{"formula": "fcc Cu Σ11 (332)[1-10] symmetric tilt grain boundary containing Zr solute", "case": "solute coverage of one atom per 1.20 nm²", "xc": "RPBE", "remark": "the same calculation in r2SCAN missed its lab check", "min E_seg vs. substitutional solute in bulk Cu (E_seg < 0: segregation favored) [eV]": -0.67}